## CO3Rb2 [P2_1/c, No. 14]
r2SCAN + spin-orbit coupling results
hole-band spin splitting: 0.00 meV
k-linear spin-splitting coefficient of the valence band: 0.00 eV Å
SOC-induced conduction-band spin splitting: 0.00 meV
conduction-band spin-splitting constant α: 0.00 eV Å

## Nb2V2W [Cmcm]
DFT-r2SCAN results
formation energy per atom: 0.00 eV atom⁻¹

## Cu2Mn2Pd3 [C2/m, No. 12]
DFT-r2SCAN results
elastic stiffness constant C46: 2.8 GPa

## AgCuO6P2 [C2/c, No. 15]
DFT-r2SCAN results
hole effective mass at 24° from [10−1]: 12 m_e
hole effective mass at 19° from [101]: 22 m_e
m*h,b: 27 m_e

## KTlMn2Br6 [C2/c]
r2SCAN+U+rVV10 results
magnetic moment: 0.00 μB/atom

## Sr3Cu4Ge4 [Immm]
DFT-r2SCAN results
ρλ figure of merit along the worst transport axis: 29.4 ×10⁻¹⁶ Ω m²

## CaCl9Cs3Hg2 [P-3m1, No. 164]
r2SCAN+rVV10 results
volume: 29.9 Å³/atom

## Ca3Mg2Zn9 [Immm, No. 71]
DFT-r2SCAN results
average QTAIM charge of Ca: 1.35 e
average QTAIM charge of Mg: 1.45 e
average QTAIM charge of Zn: -0.77 e